Simulation summary

Formula & Space group & Case & Method & Remark & Activation energy for Si-vacancy-mediated diffusion at equilibrium under Mo-rich conditions, referenced to the most stable site [eV] & Activation energy for Si-vacancy-mediated diffusion at equilibrium under Si-rich conditions, referenced to the most stable site [eV] \\
\hline
MoSi2 (moly disilicide) & I4/mmm & calcium impurity atoms dissolved, rich limits set by the pure elements or spontaneous vacancies, ignoring other compounds & optB86b-vdW on r2SCAN geometries & the same calculation in r2SCAN missed its lab check; may not be converged with the cell's size; this route is in doubt & 1.90 & 3.07 \\